DFT results

We ran HSEsol on Ga2GeSe (space group I-42d) and found that its magnetization M is 0.00 Bohr magnetons per atom.
When Rh6In2Si (space group #225) is calculated with DFT-r2SCAN, the V/N is 15.6 Å^3/atom.
When Hf3CN2 (space group Immm) is calculated with the bands' velocities (r2SCAN, with PBEsol's spin-orbit correction), the plasma frequency ωp (r²SCAN, with any spin-orbit correction) is 7.15 eV.
When the (0001) Ti3C2As surface (space group #194) is calculated with DFT-r2SCAN, the E_surf is 1.50 J/m².